Simulation summary

At the HSE06 hybrid DFT level, a (1 1 0) slab of W₈Mo in I4/mmm, No. 139 (13.4 Å thick film) shows a calculated bandgap of 0.00 eV. According to r2SCAN meta-GGA, FeIr2 in P-3m1 has a DOS within ~0.2 eV of E_F of 0.856 states/eV per atom, an average Fermi velocity of 4.876 10⁵ m/s, a spin polarization near E_F of -16.37 % and a largest on-site spin moment of 3.036 μ_B. At the PET-OMat-S (machine-learned potential) level, S_{Se} (site 4 of 7) in Pb₆Sn₂Se₇Te in Pm, No. 6 (1 in every 14 substituted) shows a substitutional energy of 0.12 eV. At the DFT-LDA level, a (101̄0) slab of Sc₃MnAl₃Si₂ in P6̄2m, No. 189 (22.8 Å thick film) (remark: not the ground state) shows a magnetic moment per atom of 0.17 Bohr magnetons per atom. According to HSEsol, a film, in (010) orientation, of Ag₂AlF₅ (≈14-Å-thick layer with the outermost F substituted by H, indices in the ordered crystal's lattice basis) has a calculated bandgap of 2.41 eV. At the DFT (PBEsol) level, Sb_{Ge} in Sc₄Ge₂O in I4/mmm, No. 139 (1 in every 10 substituted) shows a substitutional energy of -0.14 eV. At the DFT (PBEsol) level, a (1 0 0) slab of Hg₄ZnS₅ in I4̄m2, No. 119 (4.1 Å thick film) shows an E_vac − E_CBM of 4.22 eV. At the r2SCAN meta-GGA level, a (112̄0) slab of Cs₃GaF₆ in R3̄, No. 148 (13.4 Å thick film) shows an E_vac − E_CBM of 0.98 eV. According to DFT (PBEsol), RbBrF in I4/mmm, No. 139 has a cell volume per atom of 26.2 Å³/atom. At the DFT (PBEsol) level, the (010) surface of Li2TlCl3 in Immm (10.2 Å film) shows a surface energy per unit area of 0.14 J/m^2. At the HSE06 hybrid DFT level, a (1 0 0) slab of Rb₂UO₄ in I4/mmm, No. 139 (8.7 Å thick film) shows a surface energy per unit area of 0.51 J/m^2. At the HSE06 hybrid DFT level, a (112̄0) slab of BeZn₂Se₂Te in P3m1, No. 156 (8.0 Å thick film) shows an IP of 6.18 eV.